Calculated properties

We ran PBEsol on nickelskutterudite (NiAs3) in Im-3 and found that its E_form is -0.20 eV per atom. When NiCo3Si8 in Cmmm is calculated with PBE, the DOS within ~0.4 eV of EF is 0.262 states/eV per atom. When TiWN2 in P-6m2 (at 4 GPa) is calculated with r2SCAN (remark: doubtful: the average over energy may be far from the value at the Fermi level itself, and can even change the other way), the DOS within ~0.2 eV of EF is 0.403 states/eV per atom. We ran mBJ on InGa3Al2N6 in Cm (+2% biaxial strain in the (001) plane, other dimensions held) (remark: doubtful) and found that its reciprocal of the direction-averaged inverse hole effective mass is 0.809 m0. When ZrGeO4 in P21 is calculated with SevenNet-0 (machine-learned potential) (remark: doubtful: it relaxed to a cell whose proportions differ from the given one's by over 8%), the E_form is -2.42 eV per atom. When a sheet of MoO6Te is calculated with HSEsol (remark: doubtful: this k-mesh is coarse for a metal), the ionization potential (IP) is 9.20 eV. When tetragonal AlBi2O6Sc in P4/mmm is calculated with SevenNet-l3i5 (machine-learned potential), the lowest zone-center optical phonon frequency (negative if imaginary) is -218.7 cm⁻¹. We ran GLLB-SC on tetragonal lead(II) titanate (+2.4% biaxial strain parallel to (100)) and found that its calculated minimum direct energy gap is 4.086 eV. When orthorhombic BC2O in Pmm2 is calculated with PBEsol, the E_form is -0.23 eV per atom. We ran HSE06@PBE on trigonal Mo2SeTe3 in P3m1 and found that its calculated band gap is 0.86 eV. When alpha-elemental tin in Fd-3m is calculated with PBEsol, the DOS within ~0.2 eV of EF is 0.090 states/eV per atom. When rhombohedral Al4As5Ga in R3m (+1.2% uniaxial deformation along [0001]) is calculated with LDA, the elastic strain energy is 1.355 meV/atom and the longitudinal stress in uniaxial tension (+) or compression (−) is 1.600 GPa. We ran WC on tetragonal CuLa2O6V in P4/mmm and found that its net magnetic moment μ is 0.08 μ_B/atom. When rhombohedral BiCd2Cl in R-3m is calculated with PBE, the DOS within ~0.2 eV of EF is 0.327 states/eV per atom and the avg. Fermi velocity vF is 6.872 10⁵ m/s. We ran LDA on 8H-zinc monosulfide (+3% uniaxial deformation along [0001]) and found that its elastic strain energy is 6.530 meV/atom and its longitudinal stress in uniaxial tension (+) or compression (−) is 3.740 GPa. When orthorhombic O5TiW in Pmn2_1 is calculated with MACE-MPA-0 (machine-learned potential), the volume per atom is 13.7 Å³/atom. When monoclinic Al6CoCu4Ru in P2/m (external pressure of 4.5 GPa) is calculated with PBEsol, the longest Al bond length in the first coordination shell is 3.109 Å and the volume strain εV is -3.106 %. When a sheet of MoSe4W (+2% in-plane biaxial strain) is calculated with HSE03, the calculated band gap is 1.73 eV. We ran LDA on trigonal BaCa2Sb2 in P-3m1 and found that its static k value is 14.6. We ran PBE on Sr2TiNbO6 in P4/mmm (on the lattice of Sr2ZrNbO6) and found that its DOS within ~0.2 eV of EF is 0.254 states/eV per atom. We ran SCAN on BaAlSiH in P3m1 (-2.4% biaxial strain in the (0001) plane) and found that its volume per atom is 20.6 Å³/atom. We ran HSE06@PBE on tetragonal HfO6Pb2Zr in P4mm (+0.8% biaxial strain parallel to (110)) and found that its calculated band gap is 3.24 eV. When a sheet of PbO (plumbous oxide) (uniaxially strained in-plane by +6%, normal to a shortest lattice vector) is calculated with PBEsol, the ionization potential (IP) is 4.72 eV. When a sheet of BiSbTe3 (-0.75% in-plane biaxial strain) is calculated with PBEsol, the calculated minimum direct energy gap is 0.995 eV. We ran PBE on trigonal Si7Sn5 in P3m1 and found that its volume per atom is 26.5 Å³/atom. We ran spline MEAM (force field) on hexagonal diamond elemental silicon (+1% biaxial (10-10) strain at constant perpendicular cell length) and found that its lowest zone-center optical phonon frequency (negative if imaginary) is 169.2 cm⁻¹. When orthorhombic Mo2NbTi in Imm2 is calculated with rev-vdW-DF2, the DOS within ~0.2 eV of EF is 0.843 states/eV per atom. When trigonal AgOSSb in P3m1 is calculated with PBEsol, the E_form is -0.24 eV per atom. We ran GLLB-SC on Bi3SbSTe5 in P1 and found that its electron band mass is 0.17 m0. We ran PBEsol on ZrMoC2 in P4/mmm and found that its lattice constant a is 3.183 Å, its unit-cell edge length c is 4.460 Å, its calculated density is 7.761 g/cc, its nearest-neighbor distance averaged over all atoms is 2.230 Å, its d_min(C–first shell) is 2.230 Å and its longest C bond length in the first coordination shell is 2.251 Å. We ran PBEsol on SrCo2As2 in I4/mmm (+6.75% shear strain between [001] and [110]) and found that its net magnetic moment μ is 0.17 μ_B/atom. When rhombohedral Al2GaInO6 in R3 (+1.6% uniaxial deformation along [11-20]) is calculated with PBEsol, the elastic strain energy is 2.238 meV/atom and the longitudinal stress in uniaxial tension (+) or compression (−) is 4.847 GPa.